Calculated properties

Formula  Space group  System  Functional  Result
germylpotassium  Pm, no. 6  -  TASK  theoretical widest DOS gap near the Fermi level EF 4.470 eV; theoretical energy gap between occupied and unoccupied states 4.470 eV
MgGd3AlS7  P63, no. 173  -  HSE06  theoretical widest DOS gap near the Fermi level EF 3.354 eV; theoretical energy gap between occupied and unoccupied states 3.354 eV; largest single-site spin moment (m_max) 7.021 μB
KNaGeO3  Pna21  neutral Ge vacancy, 48-atom cell  r²SCAN+D3(BJ)  theoretical widest DOS gap near the Fermi level EF 2.054 eV; theoretical energy gap between occupied and unoccupied states 1.119 eV
RbKMgCl4  I4mm, no. 107  -  SCAN+rVV10  theoretical widest DOS gap near the Fermi level EF 5.458 eV; theoretical energy gap between occupied and unoccupied states 5.458 eV